Computed values

With DFT (PBEsol), we obtain for the [1-10]-oriented step edge on the (110) face of Rh (rhodium metal) in Fm-3m (obtained from the unreconstructed stepped (7 7 -1) surface with single-layer steps and 13.2 Å terraces) (remark: rough, as it depends on the slab's thickness; such dipoles came out smaller than the few measured ones) an electric dipole moment of one repeat length of step (positive for work function change ΔΦ < 0) of -0.064 D.
Calculations on the A-type step on the (111) surface of Pt (platinum) in Fm-3m (obtained from the unreconstructed stepped (335) surface with single-layer steps and 8.8 Å terraces) with r2SCAN+rVV10 on rescaled PBEsol geometries (remark: run without spin, though a magnetic state lies lower; such dipoles came out smaller than the few measured ones) yield an electric dipole moment of one repeat length of step (positive for work function change ΔΦ < 0) of 0.071 D.
Calculations on the A step (close-packed, with a square microfacet) on the Ti-ended (111) surface of TiN in Fm-3m (unreconstructed, one layer high, from the vicinal (112) surface with terraces 6.9 Å wide, lowest-energy edge termination in PBEsol at midway chemical potentials, whose least coordinated atom is N with 3 neighbours, with 1.3 more N atoms per period than the crystal and its terraces would have) with DFT (PBEsol) (remark: such dipoles came out smaller than the few measured ones) yield an electric dipole moment of one repeat length of step (positive for work function change ΔΦ < 0) of 0.464 D.
Calculations on the step along [010] on the (100) surface of Ni in Fm-3m (unreconstructed, one layer high, from the vicinal (501) surface with terraces 8.7 Å wide) with DFT (PBEsol) (remark: such dipoles came out smaller than the few measured ones) yield an electric dipole moment of one repeat length of step (positive for work function change ΔΦ < 0) of 0.185 D.